Compound  Symmetry  Case  Functional  Remark  Defect formation enthalpy ΔH$_f$ [eV]
HfZrCTe  P$\bar{3}$m1, No. 164  neutral Te on the Hf site, 32-atom cell, from the pure elements  DFT-LDA  doubtful: it includes the strain energy of another functional's geometry  5.3
La2Zn4SnGe3  P-4m2  neutral B interstitial, 30-atom cell, from the pure elements  r²SCAN  -  1.6
MoAl$_{12}$  Im$\bar{3}$, No. 204  neutral Al on the Mo site, 52-atom cell, Mo-rich  GGA-PBEsol  -  2.2
Mo$_2$Ge$_3$  C2/m, No. 12  neutral native Mo interstitial, 30-atom cell, Mo-rich  GGA-PBEsol  -  0.2